Calculated properties

clean AlN(10-10), surface Al atom (bonded to 3 N, and to N of the adsorbate; level with the adsorbate-free surface's top heavy atom; one of 2 alike) beside intact adsorbed SiMe2(NMe2)2, coverage 1.08 per nm² / PBEsol ΔSCF on r2SCAN+rVV10 geometries (remark: its lab check passed, but had no case like this; at best metastable, as a reacted form is lower) / ΔEB(Al 2p3/2) relative to the substrate line 0.41 eV
indium phosphide (InP) (F-43m), Be_In substitutional defect at a 90° Shockley partial with P core, Burgers vector 1/6⟨112⟩, line along ⟨110⟩, glide plane (111), core structure: glide set, with the double-period reconstruction, one defect per 16.7 Å of line / DFT (r2SCAN) (remark: this method missed its lab check in Si; includes the potential of a charged line, which depends on the cell) / defect–dislocation interaction energy, attraction counted as positive, Fermi energy 0.49 eV above the valence band edge 0.49 eV / defect–dislocation interaction energy, attraction counted as positive, Fermi energy 1.03 eV above the valence band edge 0.49 eV
water-mediated B–F bond cleavage in aqueous [B(OH)2F–F]⁻, 3 further explicit waters, in pure water, dissociative path / DLPNO-CCSD(T)/CBS//B3LYP-D4 plus ωB97M-V/SMD solvation (remark: this method missed its lab check; the change with temperature is unreliable) / log10 of the per-bond transition state theory rate in s⁻¹ at 80 °C in pure H2O 2.0 / log10 of the per-bond transition state theory rate in s⁻¹ at 160 °C in pure H2O 2.6
wurtzite-structure Al0.75Sc0.25N with 6.25% cation-site occupancy by germanium and 2.08% charge-compensating metal-site vacancies, stress-free, one quasi-random Al32Sc12Ge3N48 cell, uniform polarization reversal through the layered hexagonal structure / r2SCAN+rVV10 / transition-state cell volume normalized per cation site 21.37 Å3 / lattice parameter ratio c/a of the transition-state structure 1.271 / calculated band-gap energy (at the transition state) 2.4 eV
gaseous Cu3(C5ClF6N2)3 (C5ClF6N2 has SMILES FC(F)(F)c1n[n-]c(C(F)(F)F)c1Cl), from the crystal with space group P-1, 2 formula units per primitive cell, an ordered model of a disordered crystal / rev-vdW-DF2 / electric dipole moment 0.03 D / mean Cu–N bond distance 1.853 Å
LaAlO3 (amorphous), reaction La-O + HF → La-F + H-O of one molecule with one La-O bond, at one 2.79 Å bond picked for a low transition state, with the attacked La bonded to 6 O, and the leaving O to 4 La at angles of 87°, 127° and 130° to the bond / r2SCAN+rVV10 (remark: a learned potential made the glass) / calculated E_LUMO − E_HOMO at Γ for the starting cell without the molecule 4.15 eV
HBr + Zn(OH)(OZn(OH)(H2O)2)(H2O)2 → ZnBr(OH)(H2O)2 + Zn(OH)2(H2O)2 in aqueous solution, undissociated molecules at 1 mol/L in pure water, no explicit solvent / PBE0-D3(BJ)/SMD//B3LYP-D4 (remark: checked against only a few measurements) / change in Gibbs energy on reaction at 25 °C -64.2 kJ mol⁻¹
bare Mo(110), N atom (bonded to 2 C and Sn, and to Mo of the surface; one of 2 alike) of intact adsorbed Sn(NMe2)4, coverage 0.89 per nm² / r2SCAN ΔSCF on r2SCAN+rVV10 geometries (remark: not checked against measurements; at best metastable, as a reacted form is lower) / ΔBE(N 1s) relative to N bound to 2 C and Sn in TDMASn vapor after adding the pre-adsorption work function φ -0.70 eV / initial-state N 1s binding-energy shift vs. N bound to 2 C and Sn in Sn(NMe2)4(g), with the adsorbate-free surface's work function added 1.71 eV / final-state (screening) part of the N 1s shift (relative to N bonded to 2 C and Sn in gaseous Sn(NMe2)4, after adding the adsorbate-free surface's work function) -2.41 eV
Ir (Fm-3m), point defect N_{i}, under 1 bar each of NH3 and H2, if no compound forms / PBEsol on rescaled r2SCAN geometries (remark: the same calculation in r2SCAN missed its lab check on heats of solution) / log10 of the equilibrium concentration of dissolved N in atoms per host atom at 100 °C -49.9 / log10 of the equilibrium concentration of dissolved N in atoms per host atom at 400 °C -27.1 / log10 of the equilibrium concentration of dissolved N in atoms per host atom at 800 °C -16.4
one Al atom on free-standing monolayer 1T-SnS2 with one S vacancy in the upper face / RPBE on r2SCAN+rVV10 geometries (remark: the same calculation in r2SCAN+rVV10 missed its lab check; may not be converged; the highest hop lies on one face, not in the crossing) / ETS − E_free atom for penetration through the sheet -1.99 eV / energy relative to an adatom on the pristine sheet at the transition state for passing through 1.20 eV
electron-induced heterolytic cleavage PtI4 → PtI3⁺ + I⁻ with isomerization of the cation in the gas phase / PBE0-D3(BJ)//ωB97X-D3(BJ) (remark: not checked against measurements; a ground state's spin is unsure) / 0 K thermochemical limit for the reaction 6.96 eV
Pd7Ga3 (C2/m), r2SCAN structure, axes b < c < a / HSE06 + Boltzmann transport with a constant mean free path (remark: not checked against measurements) / transverse orbital magnetoresistance Δρ/ρ at Bλ = 100 T nm (averaged over three axes) 2.2 % / transverse orbital magnetoresistance Δρ/ρ at Bλ = 1000 T nm (averaged over three axes) 52 % / longitudinal orbital magnetoresistance Δρ/ρ at Bℓ = 100 T nm, averaged over three axes 1.2 % / longitudinal orbital magnetoresistance Δρ/ρ at Bℓ = 1000 T nm, averaged over three axes 27 %